Simulation summary

* hexagonal SrCuAs(10-10) contacted by tetragonal Hf2Si(101): r2SCAN+rVV10 with HSE06 band edges (remark: this method failed a lab check: a barrier's change between two metals on one substrate) n-type Schottky barrier 0.58 eV, p-type Schottky barrier -0.06 eV
* hexagonal CdSe(10-10) contacted by α2-Ti3Al(20-21): r2SCAN+rVV10 with HSE06 band edges (remark: this method failed a lab check: a barrier's change between two metals on one substrate) n-type Schottky barrier -0.20 eV, p-type Schottky barrier 1.66 eV
* amorphous Ti0.7Ba0.3O1.46N0.16/GaN: r2SCAN with hybrid band edges (remark: a learned potential made the glass; this method failed a lab check: barrier for electrons) electron barrier height 1.176 eV
* O-terminated diamond(110) contacted by YCu2: r2SCAN with HSE06 band edges (remark: this method failed its lab check) n-type Schottky barrier 3.38 eV, p-type Schottky barrier 1.92 eV
* Si(110) contacted by Ta5B6: r2SCAN with HSE06 band edges (remark: this method failed its lab check) n-type Schottky barrier 0.50 eV, p-type Schottky barrier 0.62 eV
* orthorhombic Rh2O3(100) contacted by tetragonal Hf3Te2(001): r2SCAN+rVV10 with HSE06 band edges (remark: this method failed a lab check: a barrier's change between two metals on one substrate) n-type Schottky barrier 1.48 eV, p-type Schottky barrier 1.08 eV
* TaNi2Ga on BAs(001): r2SCAN with HSE06 band edges (remark: this method failed its lab check) n-type Schottky barrier 1.41 eV, p-type Schottky barrier 0.35 eV
* Pd(001) on LaScO3(100) (orthorhombic perovskite structure): r2SCAN+rVV10 with HSE06 band edges n-type Schottky barrier 2.93 eV
* scheelite-type SrZnF4(101) contacted by hexagonal Ti2AlC(0001): r2SCAN+rVV10 with HSE06 band edges (remark: this method failed a lab check: a barrier's change between two metals on one substrate) n-type Schottky barrier 0.89 eV, p-type Schottky barrier 6.77 eV
* cubic RuSi(110) contacted by monoclinic Pt5Se4(001): r2SCAN+rVV10 with HSE06 band edges (remark: this method failed a lab check: a barrier's change between two metals on one substrate) n-type Schottky barrier 0.40 eV, p-type Schottky barrier 0.29 eV
* rhombohedral MgCN2(01-12) contacted by C49 ZrSi2(010): r2SCAN+rVV10 with HSE06 band edges (remark: this method failed a lab check: a barrier's change between two metals on one substrate) n-type Schottky barrier 1.23 eV, p-type Schottky barrier 3.80 eV
* AlSb(001) contacted by Sc3Si5: r2SCAN with HSE06 band edges (remark: this method failed a lab check: a barrier's change between two contacts on one III–V crystal; this method failed a lab check: a barrier's change between two nitrides or other such compounds on Si or Ge) n-type Schottky barrier 0.73 eV, p-type Schottky barrier 0.85 eV
* AlGaN2(0001) contacted by Ti3SiC2: r2SCAN with HSE06 band edges (remark: this method failed its lab check) n-type Schottky barrier 2.07 eV, p-type Schottky barrier 2.11 eV
* Bi(0001)/LiCl(110) (rock salt type): r2SCAN+rVV10 with HSE06 band edges n-type Schottky barrier 4.13 eV
* 4H-SiC(0001) contacted by Nb3Pt: r2SCAN with HSE06 band edges (remark: this method failed its lab check) n-type Schottky barrier 1.00 eV, p-type Schottky barrier 2.14 eV
* orthorhombic YCuS2(100) contacted by hexagonal Nd(0001): r2SCAN+rVV10 with HSE06 band edges (remark: this method failed a lab check: a barrier's change between two metals on one substrate; 4f levels left out) n-type Schottky barrier 0.41 eV, p-type Schottky barrier 2.24 eV